SrCaY4O8 [Amm2], +2.4% biaxial strain in the (001) plane
functional: DD-r2SCANH
calculated band gap: 5.83 eV

SmCuO<sub>3</sub> [Pm-3m]
functional: TM
calculated band gap: 0.00 eV

Na3TaF8 [C2/c], -2% biaxial strain in the (100) plane
functional: GW (G0W0 from PBE)
calculated band gap: 9.10 eV

CaIn<sub>2</sub>Te<sub>4</sub> [I422], -3% (001) biaxial strain
functional: WC
calculated band gap: 0.65 eV